Computed values

MnAs₂S₄ [C2/m] | r²SCAN+rVV10 | formation energy: -0.41 eV/atom
Zr₅InBi₃ [P6₃/mcm] | r²SCAN+rVV10 | formation energy: -0.51 eV/atom
Fe₆GaAl₅ [Cmmm] | r²SCAN | formation energy: -0.23 eV/atom
SrInAs [P4/nmm] | r²SCAN+rVV10 | formation energy: -0.89 eV/atom
MgAu4In [Cmmm] | r²SCAN | formation energy: -0.33 eV/atom
Ca2HgTl [Fm-3m] | r²SCAN | formation energy: -0.57 eV/atom
Ti₆TaRh₅ [Pmmm], without spin polarization | r²SCAN | formation energy: -0.68 eV/atom
tristrontium aluminate (Sr₃Al₂O₆) [P2₁] | HSE06 | formation energy: -2.98 eV/atom [experimental value: Sr3Al2O6 (Pa-3): formation enthalpy = -844.79 kcal/mol (298 K)]
Hf9Mo4B [P63/mmc] | r²SCAN+rVV10 | formation energy: -0.19 eV/atom
BaCo₂(PO₄)₂·H₂O [C2] | r²SCAN+U | formation energy: -2.20 eV/atom
MgZrI₆ [P-31c] | r²SCAN+rVV10 | formation energy: -1.12 eV/atom
lithium indium diphosphate (LiInP₂O₇) [P2₁] | HSE06 | formation energy: -2.28 eV/atom
Ho₃AlS₆ [Cmc2₁] | r²SCAN+rVV10 | formation energy: -2.15 eV/atom
Fe₃GaN [R-3m] | r²SCAN | formation energy: -0.09 eV/atom
Fe5Ni2 [R-3m] | r²SCAN | formation energy: -0.02 eV/atom
NaZnAs [P4/nmm] | HSE06 | formation energy: -0.51 eV/atom
HgCd₄S₅ [R3m] | HSE06 | formation energy: -0.67 eV/atom
Sr2H2Te [I4/mmm] | optB86b-vdW | formation energy: -1.11 eV/atom
Sc3Hf3N5 [C2/m] | r²SCAN | formation energy: -1.91 eV/atom
La₃AuO [Pnma] | r²SCAN | formation energy: -1.59 eV/atom
Ca₂PF [Pmmn] | r²SCAN | formation energy: -2.41 eV/atom
ZnC₃O₃N₅H₅ [Cc] | r²SCAN+rVV10 | formation energy: -0.59 eV/atom
GaNb₃O₉ [Pmma] | r²SCAN | formation energy: -2.64 eV/atom
LiSnI₃ [R-3] | HSE06 | formation energy: -0.83 eV/atom
Sc₃ZrO [C2/m] | r²SCAN | formation energy: -1.23 eV/atom
double perovskite Sr₂CaUO₆ | r²SCAN | formation energy: -3.39 eV/atom
ZrCoGe₂ [Cmcm] | r²SCAN+rVV10 | formation energy: -0.42 eV/atom
TbScGe [I4/mmm] | r²SCAN | formation energy: -0.85 eV/atom
quadruple perovskite SmCu₃Fe₄O₁₂ | r²SCAN+U | formation energy: -1.57 eV/atom
Zr₂Se₂S [Fddd] | r²SCAN+rVV10 | formation energy: -1.69 eV/atom
La₄Bi₃Se [P2/c] | r²SCAN+rVV10 | formation energy: -1.53 eV/atom
γ-copper pyrovanadate | r²SCAN+U | formation energy: -1.78 eV/atom